Simulation summary

rhombohedral TaVMo2O11 in R3m, No. 160, ultrathin sheet, 1-layer-thick film by r²SCAN+rVV10 (remark: doubtful) => valence band maximum below the vacuum level 9.10 eV
trigonal Hf2NbS3Te3 in P3m1, No. 156, neutral hafnium vacancy (next to 6 S), vs. pure elements, 36 atoms/cell by MACE-MPA-0 (machine-learned potential) (remark: doubtful: it includes the strain energy of another functional's geometry) => defect formation enthalpy ΔHf 7.40 eV
Ni3Bi2Se2 in C2/m, Pd substituting for Ni (site 1 of 3), 1 in 12 by SevenNet-0 (machine-learned potential) => substitutional energy -0.28 eV
orthorhombic Pd8AuSn2(001) surface in Immm, No. 71, 12.0-Å-thick slab by DFT-r2SCAN => work function φ 4.79 eV
tetragonal Mg4RhNi in P4/mmm, No. 123, neutral rhodium vacancy, vs. pure elements, 24 atoms/cell by MS-PBEl (remark: doubtful: it includes the strain energy of another functional's geometry) => defect formation enthalpy ΔHf 1.58 eV
chalcopyrite-type zinc silicon phosphide, germanium-on-silicon substitution, 1 of 8 replaced by r²SCAN+SOC => substitutional energy 0.48 eV
orthorhombic CaIn2SnBi2 in Pmc2_1, No. 26 by DFT-r2SCAN => E_f -0.23 eV per atom
La2CuSn6 in Amm2, (010) surface, 6.7 Å film by HISS (remark: doubtful: it includes the strain energy of another functional's geometry) => E_surf 0.87 J/m²